Simulation summary

Crystal, Symmetry, System, Method, Remark, Result
AlNiTlF₆, No. 149, -, hybrid DFT (HSE06), -, magnetization M 0.22 μB/atom
In₄Fe, No. 229, -, optB88-vdW, -, formation energy from the elements 0.11 eV per atom
BaAs, No. 187, -, DFT (r2SCAN), -, formation energy from the elements -1.26 eV per atom
MnSe (manganese selenide), No. 194, -, DFT (PBEsol), not the ground state, magnetization M 1.92 μB/atom
Ni₇Zr, No. 187, -, DFT (PBEsol), -, volume 11.5 Å³ per atom
Sb₂STe₂, No. 8, -, r2SCAN+D3(BJ), -, shortest Te–neighbor distance in the first coordination shell 2.803 Å; largest Te–ligand distance in the first coordination shell 3.322 Å
VKSe₂, No. 194, -, MACE-MPA-0 (machine-learned potential), -, G_VRH 25.96 GPa; E_VRH 64.73 GPa; c11 72.56 GPa; c12 26.87 GPa; c13 20.77 GPa; c33 104.0 GPa
W3ZrS7Te, P3m1, -0.8% biaxial strain in the (0001) plane, r2SCAN+D3(BJ), -, calculated electronic band gap 0.00 eV